{"formula": "LiBC", "sg": "P63/mmc", "case": "(11-20) surface, 8.2 Å film", "xc": "GGA-PBEsol", "computed Eg [eV]": 1.16}
{"formula": "Sr₄As₂O", "sg": "I4/mmm", "case": "(1 0 0) face, t_film = 9.6 Å", "xc": "HSE06@PBE", "computed Eg [eV]": 1.02}
{"formula": "Ga₃PAs₂", "sg": "Imm2", "case": "(0 1 0) face, t_film = 5.9 Å", "xc": "GGA-PBEsol", "computed Eg [eV]": 0.25}
{"formula": "Ge₂N₂O", "sg": "Cmc2₁", "xc": "PBE0@PBE", "computed Eg [eV]": 4.83}
{"formula": "zinc-blende ScN", "sg": "F-43m", "xc": "r²SCAN", "computed Eg [eV]": 2.83, "experiment": "ScN (Fm-3m): band gap 0.9 eV"}
{"formula": "Mg₃P₂", "sg": "Pn-3m", "xc": "GLLB-SC", "computed Eg [eV]": 2.49, "experiment": "Mg3P2 (Ia-3): band gap 1.6 eV (approximate value)"}
{"formula": "ScGe₂SbS₅", "sg": "P3m1", "case": "2D sheet, layer count 1", "xc": "rev-vdW-DF2", "remark": "doubtful", "computed Eg [eV]": 0.89}
{"formula": "TaW", "case": "film with its surfaces parallel to the (010) planes, thickness ≈ 9 Å, indexed as {110} in the underlying cubic cell, Nb substituted for the outermost Ta", "xc": "PW91", "computed Eg [eV]": 0.00}
{"formula": "Pb₃Cd₂Se₅", "sg": "C2/m", "case": "(0 1 0) face, t_film = 12.0 Å", "xc": "HSEsol", "computed Eg [eV]": 1.64}
{"formula": "TiO₂", "sg": "Pnma", "case": "(0 1 0) face, t_film = 7.4 Å", "xc": "HSE06", "computed Eg [eV]": 4.98, "experiment": "bulk TiO2 (anatase, I41/amd): band gap 3.2 eV"}
{"formula": "orthorhombic Sb2Se3", "sg": "Pnma", "case": "sheet, 2 layers", "xc": "HSE06@PBE", "computed Eg [eV]": 1.23, "experiment": "bulk Sb2Se3 (Pnma): band gap 1.2 eV (300 K)"}
{"formula": "Sb₂Te₃", "sg": "Pnma", "case": "2D sheet, number of layers: 2", "xc": "LDA", "computed Eg [eV]": 0.50, "experiment": "bulk Sb2Te3 (tetradymite, R-3m): band gap 0.3 eV (298 K)"}
{"formula": "ordered BiSbSe₁.₅Te₀.₅S", "sg": "Pm", "xc": "HSE06@PBE", "computed Eg [eV]": 0.43}
{"formula": "SnGeSi", "sg": "Imm2", "xc": "PBE+D3", "remark": "doubtful: the gap is so narrow that the bands may be crossed or inverted", "computed Eg [eV]": 0.11}
{"formula": "3R-NbSe₂", "case": "2D sheet, number of layers: 3", "xc": "MS2", "computed Eg [eV]": 0.00, "experiment": "bulk NbSe2 (2H, P63/mmc): band gap 0 eV (a metal, no gap)"}
{"formula": "ZrTe₂", "case": "2D sheet", "xc": "HSE06", "computed Eg [eV]": 0.00}
{"formula": "Ag", "case": "film with its surfaces parallel to the (0001) planes, ~7 Å thick, outermost Ag replaced by Ni", "xc": "GGA-PBEsol", "computed Eg [eV]": 0.00}
{"formula": "Ir₄Pt₂CoNiSi₈", "sg": "Cm", "xc": "GGA-PBEsol", "computed Eg [eV]": 0.00}
{"formula": "LaTaO₄", "sg": "Cmc2₁", "case": "(0 1 0) face, t_film = 22.5 Å", "xc": "GGA-PBE", "computed Eg [eV]": 3.31}
{"formula": "ordered Sn₀.₅Si₀.₅O₂", "sg": "Cmmm", "case": "(0 1 0) face, t_film = 9.6 Å", "xc": "PBE0@PBE", "computed Eg [eV]": 4.03}
{"formula": "C40 VSi2", "sg": "P6222", "case": "(0001) surface, 4.2 Å film", "xc": "RPBE", "computed Eg [eV]": 0.00, "experiment": "bulk VSi2 (P6222): band gap 0 eV (a metal, no gap)"}
{"formula": "SnGeSbGaTe₅", "sg": "P3m1", "xc": "HSE03", "remark": "doubtful: the step to a band edge, which was taken from another method's bands, may not hold here", "computed Eg [eV]": 0.00}
{"formula": "GeSi₂N₄", "sg": "Cc", "xc": "GGA-PBEsol", "computed Eg [eV]": 3.20}
{"formula": "Ge₄NF₄Cl", "sg": "Cm", "xc": "HSE06@PBE", "computed Eg [eV]": 3.56}